First-principles data

With r²SCAN, we obtain for CaB12H12 (space group C2/c) a hole mass m_h at 11 degrees from [101] of 3.8 m_e, a hole mass 22° off the bc-plane normal of 6.3 m_e and a hole effective mass along b of 8.6 m_e.

Calculations on monoclinic VS2Cl2 (space group C2/m) with r²SCAN+rVV10 yield a hole effective mass along b of 4.4 m_e, an effective hole mass m_h along the reciprocal axis a* of 6.0 m_e and an effective hole mass along the crystallographic c axis of 15 m_e.

Calculations on triclinic C28H32N2O4S4 (space group P-1) with r²SCAN+rVV10 yield a hole effective mass at 5 degrees from the crystallographic a direction of 7.3 m_e.

With r²SCAN+rVV10, we obtain for C11H12O6 (space group P-1) a hole mass m_h at 22 degrees from [1−10] of 5.3 m_e, a hole effective mass at 20 degrees from the crystallographic a direction of 7.4 m_e and a hole effective mass at 6° from the normal to the ab plane of 18 m_e.

Calculations on scandium aluminate perovskite with r²SCAN yield a hole effective mass along b of 0.73 m_e, a m*_h,a of 3.6 m_e and an effective hole mass along the crystallographic c axis of 4.5 m_e.

Calculations on trigonal LiTlOsBr6 (space group P-31c) with r²SCAN+rVV10 yield an ab-plane hole mass of 8.5 m_e.

With r²SCAN+rVV10, we obtain for monoclinic C13H15NO3 (space group Cc) an effective hole mass along the crystallographic c axis of 15 m_e.

With r²SCAN, we obtain for monoclinic Sr4Bi2O9 (space group P21/c) a hole effective mass along b of 15 m_e and a hole effective mass at 12° from the normal to the ab plane of 41 m_e.

Calculations on monoclinic Na4Ga2S5 (space group P21/c) with r²SCAN yield a hole effective mass along b of 0.73 m_e, a hole mass m_h at 29 degrees from [101] of 2.6 m_e and a hole mass m_h at 17 degrees from [10−1] of 6.6 m_e.

With r²SCAN+rVV10, we obtain for C10H10Cl2 (space group P21) a m*_h,a of 3.1 m_e and a hole effective mass along b of 3.3 m_e.

Calculations on monoclinic Ba2SrSnSe4 (space group P2/m) with r²SCAN+rVV10 yield a m_h* (⊥ ab plane) of 0.61 m_e, a hole effective mass along b of 0.90 m_e and a m*_h,a of 1.1 m_e.

With r²SCAN+rVV10, we obtain for monoclinic Halon 1301 (CBrF3) (space group P21/c) an effective hole mass along the crystallographic c axis of 4.6 m_e and a hole effective mass along b of 9.5 m_e.